Crystal & Symmetry & Theory & Remark & Energy of formation [eV per atom] \\
\hline
CdPbCaO2I2 & Cm & DFT (LDA) & doubtful: it includes the strain energy of another functional's geometry & -1.68 \\
InCu2Ni & P4/mmm & r2SCAN+rVV10 & - & -0.03 \\
Al4Ga3P7 & I-4m2 & PET-MAD-S 1.6+D3(BJ) (machine-learned potential) & - & -0.63 \\
LiScNiPb & F-43m & WC & - & -0.42 \\